Calculated properties

Cr3HfCN3 [P4/mmm] by rVV10 → electronic DOS in a window of about ±0.2 eV centered on the Fermi energy 0.434 states/eV per atom, spin polarization near the Fermi level 45.63 %, largest on-site spin moment 2.526 Bohr magnetons
intermetallic YIr2In [P63/mmc], [1-100] axis strained uniaxially by +3% by r2SCAN (remark: doubtful: the average over energy may be far from the value at the Fermi level itself, and can even change the other way) → electronic DOS in a window of about ±0.2 eV centered on the Fermi energy 0.973 states/eV per atom
germanium ditelluride (GeTe2) [I4/mcm] by PBEsol → electronic DOS in a window of about ±0.2 eV centered on the Fermi energy 0.298 states/eV per atom
Nb4ZrC4 (niobium zirconium carbide) [I4/m] by r2SCAN → electronic DOS in a window of about ±0.2 eV centered on the Fermi energy 0.441 states/eV per atom
intermetallic Nb4Ta3Mo2 [P-3m1] by LDA (remark: doubtful) → electronic DOS in a window of about ±0.2 eV centered on the Fermi energy 0.955 states/eV per atom
PdIn6 [P4/mmm] by WC → electronic DOS in a window of about ±0.2 eV centered on the Fermi energy 0.494 states/eV per atom
NaCl-type indium phosphide, (001) in-plane biaxial strain of -1.5%, no out-of-plane cell relaxation by LDA → electronic DOS in a window of about ±0.2 eV centered on the Fermi energy 0.530 states/eV per atom, Fermi-surface average of v_F 7.613 10⁵ m/s
NbGe2O6 [P-31m] by r2SCAN → electronic DOS in a window of about ±0.2 eV centered on the Fermi energy 0.378 states/eV per atom